- Hf2Si2O5N2 glass, reaction Hf-N + NH3 → Hf-NH2 + H-N of one molecule with one Hf-N bond, at one 2 Å bond picked as typical, with the attacked Hf bonded to 5 O and 1 N, and the leaving N to 2 Si and 1 Hf at angles of 100° and 139° to the bond, with the molecule beside it, before it reacts: r²SCAN+rVV10 (remark: a learned potential made the glass; other bonds change too) distance from the attacked Hf to the leaving N 2.03 Å, distance from the attacked Hf to the molecule's N 4.32 Å, distance from the molecule's N to the transferred H 1.04 Å, distance from the leaving N to the transferred H 2.66 Å